Crystal & Space group & Case & Method & Remark & Surface energy [J/m²] \\
\hline
arsenopyrite-type RhP2 & - & (100) face, slab thickness = 5.3 Å & rSCAN & doubtful: it includes the strain energy of another functional's geometry & 1.22 \\
Ti2Ni2AlBi & I-42d, no. 122 & (110) face, slab thickness = 10.3 Å & MACE-MPA-0 (machine-learned potential) & - & 1.33 \\
BaCu2GaS4 & I-42m, no. 121 & (100) face, slab thickness = 15.8 Å & HSE12 & doubtful: it includes the strain energy of another functional's geometry & 0.34 \\
Rh2S3 & Pbcn & (010) surface, 11.9 Å film & MACE-MPA-0 (machine-learned potential) & - & 0.78 \\
SrPd2Bi & Pna21, no. 33 & (100) face, slab thickness = 11.6 Å & MS1 & doubtful: it includes the strain energy of another functional's geometry & 0.70 \\
Rb4PtAs2 & R-3m, no. 166 & (11-20) face, slab thickness = 14.5 Å & r2SCAN meta-GGA & - & 0.29 \\
CaLaNiCu & Amm2, no. 38 & (010) face, slab thickness = 3.9 Å & HSE06 hybrid DFT & doubtful: it includes the strain energy of another functional's geometry & 0.82 \\
YIr4Ge6 & I-42m, no. 121 & (001) face, slab thickness = 8.9 Å & PET-OMat-S (machine-learned potential) & - & 1.13 \\